Computed values

Compound; Space group; Functional; Result
Ca3Mg2Ag4; C2/m, #12; r2SCAN; "nearest-neighbour Mg–Ag distance 2.76 Å; nearest-neighbour Ca–Ag distance 3.08 Å"
Ta6CN; P-31c, #163; r2SCAN; "nearest-neighbour Ta–C distance 2.15 Å; nearest-neighbour Ta–N distance 2.15 Å"
La2Cu2O5; Cc, #9; r2SCAN+U; "nearest-neighbour Cu–O distance 1.88 Å; nearest-neighbour La–O distance 2.38 Å"
VSb(PO4)2; P21/m; r2SCAN+U; "nearest-neighbour P–O distance 1.49 Å; nearest-neighbour V–O distance 1.95 Å; nearest-neighbour Sb–O distance 2.01 Å"
NbFeSn; F-43m, #216; r2SCAN; "nearest-neighbour Fe–Sn distance 2.61 Å; nearest-neighbour Nb–Fe distance 2.61 Å"
Ag3Zn; P63/mmc; r2SCAN; "Ag–Ag nearest-neighbor distance 2.83 Å; nearest-neighbour Ag–Zn distance 2.84 Å"
BaMnWO6; P312; r2SCAN+U; "nearest-neighbour Mn–O distance 1.90 Å; nearest-neighbour W–O distance 1.92 Å; nearest-neighbour Ba–O distance 2.69 Å"
MnCoNi4; Pmmm, #47; r2SCAN; "Ni–Ni nearest-neighbor distance 2.45 Å; nearest-neighbour Co–Ni distance 2.46 Å; nearest-neighbour Mn–Ni distance 2.52 Å"
ZrCoGe; P-62m, #189; r2SCAN; "nearest-neighbour Co–Ge distance 2.48 Å; nearest-neighbour Zr–Ge distance 2.72 Å"
Li3Mn4O8; C2/m, #12; r2SCAN+U; "nearest-neighbour Mn–O distance 1.89 Å; nearest-neighbour Li–O distance 2.13 Å"
SrCr3Ti4O12; Im-3, #204; r2SCAN+U; "nearest-neighbour Ti–O distance 1.98 Å; nearest-neighbour Cr–O distance 2.05 Å; nearest-neighbour Sr–O distance 2.65 Å"
Cr2FeC; Pnma, #62; r2SCAN; "nearest-neighbour Fe–C distance 1.91 Å; nearest-neighbour Cr–C distance 2.08 Å"
LiBSe2; I-42d, #122; r2SCAN; "nearest-neighbour B–Se distance 2.08 Å; nearest-neighbour Li–Se distance 2.54 Å"
Y2Ni2Si; Immm, #71; r2SCAN; "nearest-neighbour Ni–Si distance 2.39 Å; nearest-neighbour Y–Ni distance 2.91 Å"
C22H20N6O10Zn; P-1, #2; r2SCAN+rVV10; nearest-neighbour Zn–N distance 2.06 Å
BaNi3Ag2; P6/mmm; r2SCAN; "nearest-neighbour Ni–Ag distance 2.62 Å; nearest-neighbour Ba–Ag distance 3.12 Å"
CaZnF4; I4_1/amd, #141; r2SCAN; "nearest-neighbour Zn–F distance 1.89 Å; nearest-neighbour Ca–F distance 2.28 Å"
Ti2RhAl; F-43m; r2SCAN; "nearest-neighbour Ti–Al distance 2.70 Å; nearest-neighbour Ti–Rh distance 2.70 Å; Ti–Ti nearest-neighbor distance 2.70 Å"
Sr3Pd4Si2; C2/m; r2SCAN; "nearest-neighbour Pd–Si distance 2.39 Å; nearest-neighbour Sr–Pd distance 3.08 Å"
Cr2AlB2; Cmmm; r2SCAN; "B–B nearest-neighbor distance 1.76 Å; nearest-neighbour Cr–B distance 2.16 Å; nearest-neighbour Al–B distance 2.26 Å"
CaHfO3; Cmcm, #63; r2SCAN; "nearest-neighbour Hf–O distance 2.07 Å; nearest-neighbour Ca–O distance 2.32 Å"
In2GaBi; P4/mmm, #123; r2SCAN+rVV10; "nearest-neighbour Ga–Bi distance 3.19 Å; In–In nearest-neighbor distance 3.19 Å"
CaRhIO6; P-31c, #163; r2SCAN; "nearest-neighbour I–O distance 1.91 Å; nearest-neighbour Rh–O distance 2.02 Å; nearest-neighbour Ca–O distance 2.37 Å"
ordered RhIn0.2Ga0.8; P4/mmm, #123; r2SCAN; "nearest-neighbour Rh–Ga distance 2.55 Å; nearest-neighbour Rh–In distance 2.84 Å"